{"compound": "CH2CO* → CH2C* + O* on W(110)", "method": "r2SCAN+rVV10//rev-vdW-DF2", "remark": "not checked against measurements", "reaction energy relative to isolated adsorbed species, without coadsorbate interactions [eV]": -1.88}
{"compound": "bare TiN(100) surface", "system": "reaction HfCp2Cl2 → Hf(C5H5)Cl2* + C5H5* (HfCp2Cl2 = dichlorobis(cyclopentadienyl)hafnium), 1.16 nm² periodic slab model", "method": "RPBE//r2SCAN+rVV10", "remark": "not checked against measurements", "reaction energy to the adsorbed products relative to the separated reactants (annealed surface) [eV]": 0.50}
{"compound": "NCCN* → CCN* + N* on Rh(211)", "method": "r2SCAN+rVV10//rev-vdW-DF2", "remark": "not checked against measurements; the slab's lower magnetic state isn't used", "reaction energy relative to isolated adsorbed species, without coadsorbate interactions [eV]": -0.86}
{"compound": "hydrogenated amorphous silicon carbide (a-SiC:H, 42 at.% H, Si40C44H60 cell)", "system": "reaction Si-Si + HCl → Si-Cl + H-Si of one molecule with one Si-Si bond, breaking one 2.4 Å bond picked to give a low-energy transition state, where the target Si bonds to 3 C and 1 Si and the outgoing Si to 3 C and 1 Si, making angles of 96°, 101° and 118° with the bond being broken", "method": "rev-vdW-DF2 on r2SCAN+rVV10 geometries", "remark": "the same calculation in r2SCAN+rVV10 missed its lab check on reaction energies; the glass is a bond-switching model; other bonds change too", "energy of reaction from the separated gas molecule and glass, negative when energetically favored [eV]": -0.25}